DFT results

PBEsol predicts that the (100) facet of Pb4STe3 (C2/m) (14.5 Å film) has a conduction band minimum below the vacuum level of 4.22 eV. LDA gives the (11-20) facet of GaBNP (P3m1) (9.5 Å film) a conduction band minimum below the vacuum level of 4.13 eV. HSE06 gives the (11-20) facet of NaLiBe2As2 (P-3m1) (5.7 Å film) a conduction band minimum below the vacuum level of 3.13 eV. LDA gives the (010) facet of BaSn2Te3 (P-1) (7.0 Å film) a conduction band minimum below the vacuum level of 4.62 eV. WC predicts that the (001) facet of Li9BiSb2 (Immm) (6.9 Å film) has a conduction band minimum below the vacuum level of 3.38 eV. r2SCAN+SOC predicts that the (010) facet of BaCuBiSe3 (P2_1/m) (8.3 Å film) has a conduction band minimum below the vacuum level of 3.47 eV. AM05 predicts that the (001) facet of LuAgTe2 (P-42_1m) (9.2 Å film) has a conduction band minimum below the vacuum level of 3.47 eV. LDA predicts that an isolated sheet of Mo2STe3 (C2/m) (2 layers) has a conduction band minimum below the vacuum level of 4.00 eV. HSE06 predicts that the (100) facet of CaO3 (Aea2) (11.3 Å film) has a conduction band minimum below the vacuum level of 1.25 eV. MS1 predicts that the (11-20) facet of CsLuTe2 (P6_3/mmc) (11.0 Å film) has a conduction band minimum below the vacuum level of 2.29 eV. HSE12s predicts that the (001) surface of Li4SeO5 (C2/c) (15.5 Å film) has a conduction band minimum below the vacuum level of 1.70 eV. TM gives an isolated sheet of PtTeSe4 (P-1) (1 layer) a conduction band minimum below the vacuum level of 4.57 eV. r²SCAN predicts that the (110) facet of Mg2ZnS2Se (Cmc2_1) (6.0 Å film) has a conduction band minimum below the vacuum level of 2.97 eV. LDA predicts that the (010) surface of ScPb2BiO6 (P21/c) (11.7 Å film) has a conduction band minimum below the vacuum level of 5.03 eV. rev-vdW-DF2 predicts that an isolated sheet of SnGeSSe (P2_1/m) (1 layer) has a conduction band minimum below the vacuum level of 3.94 eV. HSE06 predicts that the (001) facet of NaScGe2O6 (C2/c) (5.3 Å film) has a conduction band minimum below the vacuum level of 3.15 eV. PBE0@PBE predicts that the (100) facet of BaSrZr2O6 (I-42m) (5.8 Å film) has a conduction band minimum below the vacuum level of 0.83 eV. HSE06 predicts that the (10-10) surface of CdGa2HfO6 (P-3m1) (8.9 Å film) has a conduction band minimum below the vacuum level of 3.68 eV. optPBE-vdW predicts that an isolated sheet of 4H-AgI (1 layer) has a conduction band minimum below the vacuum level of 3.85 eV. LDA predicts that the (100) facet of Hg2Zn3S4Se (I-4m2) (3.9 Å film) has a conduction band minimum below the vacuum level of 3.85 eV. HSE06 predicts that the (010) facet of Cs2PdS2 (Immm) (11.0 Å film) has a conduction band minimum below the vacuum level of 2.77 eV. r2SCAN+rVV10+SOC gives the (10-10) facet of BeZn2STe2 (P6_3mc) (10.4 Å film) a conduction band minimum below the vacuum level of 3.54 eV. rVV10 gives an As substitutional on Se (site 2 of 3) in a sheet of PdSe6I2 (1 in 24) a conduction band minimum below the vacuum level of 5.17 eV. HSEsol gives the (010) facet of K2PbSeTe (P2_1/m) (6.8 Å film) a conduction band minimum below the vacuum level of 1.86 eV. BEEF-vdW gives the (100) facet of AgInS2 (Pmn2_1) (4.1 Å film) a conduction band minimum below the vacuum level of 4.16 eV. HSEsol gives the (100) facet of MgTe (P4_2/mnm) (3.9 Å film) a conduction band minimum below the vacuum level of 2.76 eV. PBEsol predicts that the (010) facet of In5PAs3Sb (Imm2) (8.7 Å film) has a conduction band minimum below the vacuum level of 4.04 eV. mTASK predicts that the (001) facet of MgCuP (P4/nmm) (12.2 Å film) has a conduction band minimum below the vacuum level of 0.78 eV. r2SCAN+D4+SOC predicts that the (110) facet of BiF3 (Cmcm) (13.7 Å film) has a conduction band minimum below the vacuum level of 3.25 eV. r²SCAN predicts that the (001) surface of AuCuSeS3 (P21/m) (15.3 Å film) has a conduction band minimum below the vacuum level of 4.63 eV. BEEF-vdW gives the (11-20) facet of HgZn3S3Se (R3m) (9.8 Å film) a conduction band minimum below the vacuum level of 4.50 eV. SG4 gives the (11-20) surface of Pb2CdSnSe4 (R3m) (6.3 Å film) a conduction band minimum below the vacuum level of 4.24 eV.